Rh₄CoSi₂ (R-3m, No. 166) by GGA-PBEsol => ΔH_f -0.55 eV per atom
Sc₄PtNi₂Ga (R-3m, No. 166) by LDA (remark: doubtful: it includes the strain energy of another functional's geometry) => ΔH_f -0.73 eV per atom
ZnB₂GeO₆ (R-3, No. 148) by GGA-PBEsol => ΔH_f -2.05 eV per atom
Mo4Ag (I4/m) by r²SCAN => ΔH_f 0.39 eV per atom
V₂Cr₃Ru (R-3m, No. 166) by RPA@PBEsol (remark: doubtful: it includes the strain energy of another functional's geometry) => ΔH_f 0.07 eV per atom
ZrTa2Fe3 (P4/mmm), spins ferromagnetic by r²SCAN => ΔH_f -0.05 eV per atom
La₂Ag₃Al (Fmmm, No. 69) by r²SCAN+rVV10 => ΔH_f -0.31 eV per atom
AlB₅N₃As₃ (Amm2, No. 38) by SCAN (remark: doubtful: it includes the strain energy of another functional's geometry) => ΔH_f 0.03 eV per atom